BaCaSn [P63mc, #186] by r2SCAN (remark: has imaginary modes; may be too low, without LO-TO splitting) => highest phonon frequency 187 cm-1
Li4Ta3NbO12 [R3, #146] by r2SCAN (remark: signs depend on the cell's orientation) => Pockels coefficient (r33) -26.4 pm/V, Pockels coefficient (r51) -13.0 pm/V, Pockels coefficient (r13) -8.34 pm/V, Pockels coefficient (r22) 3.24 pm/V, Pockels coefficient (r11) 0.31 pm/V, Pockels coefficient (r41) 0.02 pm/V